## CoHfRhZr (F-43m)
r2SCAN meta-GGA results
Hf 5d electron count per atom (filled states): 3.0
normalized first moment of the occupied Hf 5d projected density of states about EF: -2.82 eV
Zr 4d electron count per atom (filled states): 3.1
normalized first moment of the occupied Zr 4d projected density of states about EF: -2.77 eV
Co 3d electron count per atom (filled states): 7.7
normalized first moment of the occupied Co 3d projected density of states about EF: -2.61 eV

## NaBiSnCl6 (P-31c)
r²SCAN+rVV10 results
Cl 3p electron count per atom (filled states): 5.5
Cl 3p-band center vs. VBM (occupied states): -2.72 eV

## As5La6S (C2/m)
r²SCAN+rVV10 results
La 5d electron count per atom (filled states): 1.9
La 4f electron count per atom (filled states): 0.2
normalized first moment of the occupied La 4f projected density of states about EF: -2.00 eV
As 4s electron count per atom (filled states): 1.5
normalized first moment of the occupied As 4s projected density of states about EF: -10.22 eV
As 4p electron count per atom (filled states): 3.8

## Br5Cs2HfI (I4mm)
r²SCAN+rVV10 results
Cs 5p electron count per atom (filled states): 6.0
Cs 5p-band center vs. VBM (occupied states): -7.03 eV
Hf 5d electron count per atom (filled states): 2.5
I 5p electron count per atom (filled states): 5.4
I 5p-band center vs. VBM (occupied states): -1.04 eV
Br 4p electron count per atom (filled states): 5.5

## I5InTl2 (Cm)
r²SCAN+rVV10 results
I 5p electron count per atom (filled states): 5.2
I 5p-band center vs. VBM (occupied states): -1.33 eV

## InIr2Zr2 (P4/mbm)
r2SCAN meta-GGA results
Zr 4d electron count per atom (filled states): 3.0
normalized first moment of the occupied Zr 4d projected density of states about EF: -2.74 eV
Ir 5d electron count per atom (filled states): 8.0
normalized first moment of the occupied Ir 5d projected density of states about EF: -2.86 eV
In 5s electron count per atom (filled states): 1.2
normalized first moment of the occupied In 5s projected density of states about EF: -6.09 eV

## Fe4Sb12Sc (Im-3)
r2SCAN meta-GGA results
Sc 3d electron count per atom (filled states): 1.8
normalized first moment of the occupied Sc 3d projected density of states about EF: -1.93 eV
Fe 3d electron count per atom (filled states): 7.0
normalized first moment of the occupied Fe 3d projected density of states about EF: -1.92 eV
Sb 5s electron count per atom (filled states): 1.7
normalized first moment of the occupied Sb 5s projected density of states about EF: -9.43 eV

## Pu3Rb4Se8Th (R-3m)
r²SCAN+rVV10 results
Rb 4p electron count per atom (filled states): 6.0
normalized first moment of the occupied Rb 4p projected density of states about EF: -12.47 eV
Th 6d electron count per atom (filled states): 2.3
Th 5f electron count per atom (filled states): 0.6
normalized first moment of the occupied Th 5f projected density of states about EF: -3.07 eV
Pu 6d electron count per atom (filled states): 1.8

## TiNi15Si4 (P4/mmm)
r2SCAN meta-GGA results
Ti 3d electron count per atom (filled states): 3.0
normalized first moment of the occupied Ti 3d projected density of states about EF: -2.87 eV
Ni 3d electron count per atom (filled states): 8.9
normalized first moment of the occupied Ni 3d projected density of states about EF: -2.17 eV
Si 3p electron count per atom (filled states): 3.0
normalized first moment of the occupied Si 3p projected density of states about EF: -5.12 eV

## C4H9NaO7 (P-1)
r²SCAN+rVV10 results
H 1s electron count per atom (filled states): 0.4
H 1s-band center vs. VBM (occupied states): -5.58 eV
C 2p electron count per atom (filled states): 2.4
C 2p-band center vs. VBM (occupied states): -4.60 eV
O 2p electron count per atom (filled states): 4.9
O 2p-band center vs. VBM (occupied states): -2.64 eV

## IrRhSb2Ti2 (Pm)
r2SCAN meta-GGA results
Ti 3d electron count per atom (filled states): 2.8
Ti 3d-band center vs. VBM (occupied states): -1.73 eV
Rh 4d electron count per atom (filled states): 8.4
Rh 4d-band center vs. VBM (occupied states): -2.92 eV
Ir 5d electron count per atom (filled states): 8.1
Ir 5d-band center vs. VBM (occupied states): -3.10 eV

## DyInIr (P-62m)
r2SCAN meta-GGA results
In 5p electron count per atom (filled states): 2.1
normalized first moment of the occupied In 5p projected density of states about EF: -3.03 eV

## Cl5SbTl2 (C2)
r²SCAN+rVV10 results
Cl 3p electron count per atom (filled states): 5.4
Cl 3p-band center vs. VBM (occupied states): -2.26 eV

## CaCuMnSe3 (P21/m)
r2SCAN meta-GGA results
Cu 3d electron count per atom (filled states): 9.7
normalized first moment of the occupied Cu 3d projected density of states about EF: -2.41 eV
Mn 3d electron count per atom (filled states): 5.3
normalized first moment of the occupied Mn 3d projected density of states about EF: -3.31 eV
Se 4p electron count per atom (filled states): 5.0
normalized first moment of the occupied Se 4p projected density of states about EF: -2.96 eV

## La4Rh3Ga (Pmm2)
r2SCAN meta-GGA results
La 5d electron count per atom (filled states): 2.1
normalized first moment of the occupied La 5d projected density of states about EF: -2.06 eV
La 4f electron count per atom (filled states): 0.2
normalized first moment of the occupied La 4f projected density of states about EF: -1.72 eV
Rh 4d electron count per atom (filled states): 8.4
normalized first moment of the occupied Rh 4d projected density of states about EF: -2.27 eV

## KLi6O6Sb (R-3m)
r2SCAN meta-GGA results
K 3p electron count per atom (filled states): 5.9
K 3p-band center vs. VBM (occupied states): -12.75 eV
Sb 5s electron count per atom (filled states): 0.7
Sb 5s-band center vs. VBM (occupied states): -7.10 eV
Sb 5p electron count per atom (filled states): 1.1
Sb 5p-band center vs. VBM (occupied states): -3.90 eV

## CCaGeRu2 (Cmcm)
r2SCAN meta-GGA results
C 2p electron count per atom (filled states): 3.1
normalized first moment of the occupied C 2p projected density of states about EF: -4.15 eV

## Br4CuKSr (P21/m)
r²SCAN+rVV10 results
K 3p electron count per atom (filled states): 6.0
K 3p-band center vs. VBM (occupied states): -13.82 eV
Cu 3d electron count per atom (filled states): 9.9
Cu 3d-band center vs. VBM (occupied states): -0.75 eV
Br 4p electron count per atom (filled states): 5.7
Br 4p-band center vs. VBM (occupied states): -3.26 eV

## Ag7SeTe3 (Cm)
r²SCAN+rVV10 results
Ag 4d electron count per atom (filled states): 9.9
normalized first moment of the occupied Ag 4d projected density of states about EF: -4.12 eV
Te 5s electron count per atom (filled states): 1.9
normalized first moment of the occupied Te 5s projected density of states about EF: -11.39 eV
Te 5p electron count per atom (filled states): 4.7
normalized first moment of the occupied Te 5p projected density of states about EF: -2.82 eV

## F10Fr4Np (I4/m)
r²SCAN+U results
Np 6d electron count per atom (filled states): 1.3
Np 6d-band center vs. VBM (occupied states): -4.64 eV
Np 5f electron count per atom (filled states): 3.3
Np 5f-band center vs. VBM (occupied states): -2.93 eV
F 2p electron count per atom (filled states): 5.5
F 2p-band center vs. VBM (occupied states): -2.64 eV

## FeMg2O6Sb (R3)
r²SCAN+U results
Fe 3d electron count per atom (filled states): 5.6
Fe 3d-band center vs. VBM (occupied states): -5.49 eV
Sb 5s electron count per atom (filled states): 0.7
Sb 5s-band center vs. VBM (occupied states): -7.93 eV
Sb 5p electron count per atom (filled states): 1.1
Sb 5p-band center vs. VBM (occupied states): -4.51 eV

## AuGeP (C2)
r2SCAN meta-GGA results
P 3p electron count per atom (filled states): 3.6
P 3p-band center vs. VBM (occupied states): -4.16 eV

## CaCu5-type LaNi5 (P6/mmm)
r2SCAN meta-GGA results
La 5d electron count per atom (filled states): 2.5
normalized first moment of the occupied La 5d projected density of states about EF: -2.92 eV
La 4f electron count per atom (filled states): 0.3
normalized first moment of the occupied La 4f projected density of states about EF: -1.85 eV
Ni 3d electron count per atom (filled states): 8.8
normalized first moment of the occupied Ni 3d projected density of states about EF: -1.90 eV

## BaBr9Cs3Mg2 (P-3m1)
r²SCAN+rVV10 results
Cs 5p electron count per atom (filled states): 6.0
Cs 5p-band center vs. VBM (occupied states): -6.69 eV
Ba 5p electron count per atom (filled states): 6.0
Ba 5p-band center vs. VBM (occupied states): -11.06 eV
Br 4p electron count per atom (filled states): 5.8
Br 4p-band center vs. VBM (occupied states): -1.18 eV